{"compound": "TiCo2Sn", "space_group": "P4/mmm", "method": "LDA", "calculated band gap [eV]": 0.00}
{"compound": "Ti8C5", "space_group": "R-3m", "system": "Pt at the Ti position (3-fold site), substitution level 1/16", "method": "r2SCAN+SOC", "substitution energy [eV]": 1.16}
{"compound": "KTlO2(11-20) surface", "space_group": "R-3m", "system": "slab thickness = 3.4 Å", "method": "HSE06", "surface energy [J/m2]": 0.41}
{"compound": "Hf2TaSi2", "space_group": "P4/mbm", "method": "PBEsol", "remark": "without LO-TO splitting", "highest zone-center phonon [cm-1]": 454}